DFT results

| Crystal | Symmetry | Case | Theory | Remark | Result |
|---|---|---|---|---|---|
| the reaction chd* → cyclo[CH2CHCHCHCHCH]* + H* on Rh(111) precovered with 1.9 (Cp) per nm² | - | 1.57 nm² cell, chd: 1,3-cyclohexadiene | RPBE//rev-vdW-DF2 | any barrier to entering the layer is left out | transition-state energy referenced to the vapour-phase reactant 0.32 eV |
| wurtzite GaN | P63mc | F on N's site next to Mg on Ga's site, charge 0, spin 1/2, about C1 symmetry, nucleus: Mg with 1 F at 1.99 Å and 3 N at 2.01 to 2.02 Å, part of the defect, 3.32 Å from the atom with the most spin | DFT-HSE06 | this charge is never the stable one; the isotropic part lacks core polarization | A_iso(²⁵Mg) -1.86 MHz; anisotropic ²⁵Mg hyperfine coupling constant b (A∥ = a + 2b) -0.56 MHz |
| F-covered cubic TaN(100) at a coverage of 15.6 F atoms/nm², starting from the clean surface | - | reaction F(g) → F(surface), 0.77 nm^2 surface supercell | r2SCAN+rVV10 | not checked against measurements; a rebuilt layer, which a real surface needn't reach; r2SCAN+rVV10's magnetism here may be an artefact; the slab may be too thin; the starting surface has a lower form | integral reaction energy at this coverage, averaged from zero coverage -5.54 eV |
| carbon adatom on iridium (100) | - | - | RPBE | not checked against measurements | adatom adsorption energy, E_ads = E(slab+atom) − E(slab) − E(atom) -7.454 eV |
| formation of CH3CH(CH3)CH3* and Al* from Al(CH3CH(CH2)CH3)* and H* on the Al/Ru-terminated (110) surface of RuAl | - | - | rev-vdW-DF2 | - | r(Al···C) of the scissile bond in the transition structure 2.31 Å; C-H bond length in the transition state (forming bond) 1.50 Å; TS imaginary mode frequency with a frozen slab (absolute value) 1263 cm^-1; net charge on the adsorbate at the saddle point (Bader partitioning) 0.89 e; ZPE correction to the forward barrier -0.07 eV |
| interstitial hydrogen near the interface between SiO2 and Si(111) | - | 0.8 Å deep in the amorphous SiO2 measured from interface #2, number of bonds: 1 to O for charge +1 e, 1 to Si for charge -1 e | DFT-HSE06 | one site in one model; a metastable level; its rebonding leaves an atom further out short of a bond; this method missed its lab check; includes rebonding | vertical charge transition level above the Si VBM (charge 0 → +1) 0.02 eV; relaxation energy after the vertical transition from charge 0 to +1 0.72 eV; total mass-weighted displacement, +1/0 7.5 amu^½ Å |
| solid Hf(C9H20N3)2Cl2 (C9H20N3 has SMILES CCN=C([N-]C(C)(C)C)N(C)C) | - | hypothetical molecular crystal built by substitution in the Zr analogue's structure, P21/c, 4 f.u. in the primitive cell, crystallographic disorder replaced by an ordered arrangement | rev-vdW-DF2 | - | mean Hf–Cl bond distance 2.442 Å; mean Hf–N bond distance 2.194 Å; shortest H···H contact between neighboring molecules 2.09 Å; shortest C···C contact between neighboring molecules 3.29 Å; minimum intermolecular C–H distance 2.77 Å |
| amorphous phase of InGaZnO4 | - | reaction In-O + NH3 → In-NH2 + H-O of one molecule with one In-O bond, at one 2.19 Å bond picked as typical, with the attacked In bonded to 6 O, and the leaving O to 4 In at angles of 108°, 112° and 139° to the bond, with the molecule beside it, before it reacts | r2SCAN+rVV10 | a learned potential made the glass | distance of the departing oxygen atom from the attacked indium atom 2.30 Å; In–N distance (attacked atom to the molecule's N) 2.30 Å; separation between the incoming molecule's N and the transferred H 1.03 Å; distance of the transferred hydrogen atom from the leaving oxygen atom 2.85 Å |
| hexagonal La2O3 | P-3m1 | Al on La's site next to F on O's site, charge 0, spin 1/2, on the O site with 6 La at a mean 2.73 Å, about C1 symmetry, nucleus: La with 7 O at 2.41 to 2.97 Å, 3.76 Å from the atom with the most spin | DD-PBE0 on HSE06 geometries | the cell is far too small for this state; the isotropic part lacks core polarization | ¹³⁹La Fermi contact hyperfine coupling 21.6 MHz; lanthanum-139 axial hyperfine parameter b (with A∥ = a + 2b) 9.31 MHz |
| cubic indium phosphide | F-43m, No. 216 | Zr interstitial defect, minimum-energy geometry along the jump path | DFT-r2SCAN | this method missed its lab check | relaxation volume at charge +4, Fermi level at the top of the valence band 38.7 Å³; relaxation volume ΔV_rel of the +4 charge state, Fermi energy at the conduction band edge 93.5 Å³ |
| H-terminated Si(110) (initially one H per surface Si) with 0.8 H atoms per nm² replaced by F | - | recoil ejection of SiF from the surface, SiF with 3 Si-Si bonds to the surface given 10.1 eV of translational energy straight out along the normal, its Si starting 1.31 Å under the highest atom, single run in a 1.25 nm² cell at 0 K | r2SCAN molecular dynamics | - | increase in potential energy at t = 8.34 fs 0.94 eV; increase in potential energy at t = 17.1 fs 2.55 eV; increase in potential energy at t = 27.6 fs 4.39 eV; increase in potential energy at t = 39.6 fs 5.72 eV; increase in potential energy at t = 53.1 fs 6.40 eV; increase in potential energy at t = 71.1 fs 7.10 eV |
| V_N–Cl pair near the SiO2/GaN(1-100) heterointerface | - | within GaN, 0.5 Å from interface no. 1 | HISS | one site in one model; the defect moves or rebonds away from this site; includes a wider rearrangement of the stack; not checked against measurements | E_pass (vs. Cl2 molecules, EF at GaN midgap, exothermic if negative) -1.80 eV; defect passivation reaction energy from HCl evolving 1/2 H2, exothermic negative, EF at midgap of GaN -0.78 eV |